Computed values

We ran GGA-PBEsol on the (001) surface of K2VBr6 (C2/m) (17.8 Å film) and found that its surface formation energy is 0.1 J m-2.
When tetragonal Zn3Au2Ni (P4/mmm, #123) is calculated with GGA-PBEsol, the V/N is 14 Å^3/atom.
When the (11-20) rhombohedral NiPd2Co4 surface (R3m, #160) (6.4 Å film) is calculated with DFT-LDA, the net spin moment is 1.2 μ_B/atom.
We ran r2SCAN+rVV10 on monoclinic PtSnZrSe6 (Cm, #8) and found that its hole eff. mass (directional harmonic avg.) is 0.515 m_e.
We ran GGA-PBEsol on the (100) tetragonal NiCo5Ir surface (I4mm, #107) (5.1 Å film) and found that its density of electronic states g(E) within roughly 0.2 eV on either side of the Fermi level is 1.300 states/eV per atom and its spin polarisation near the Fermi level is -55.82 %.
We ran GGA-PBEsol on triclinic Ga4Cu7Au3 (P-1, #2) and found that its density of electronic states g(E) within roughly 0.4 eV on either side of the Fermi level is 0.298 states/eV per atom.
When Sn substituting for In in Ba2RuInO6 (Fm-3m) (1 in 4) is calculated with TM (remark: not the ground state), the net spin magnetisation per cell is 11.07 μ_B and the largest local spin magnetic moment μ_spin is 1.877 μ_B.
Experiment gives KCrS2 (R-3m) an ordered moment of 3.04 μB (for Cr, powder neutron diffraction). When rhombohedral potassium chromium disulfide (R3m, #160) is calculated with AM05, the largest local spin magnetic moment μ_spin is 2.950 μ_B.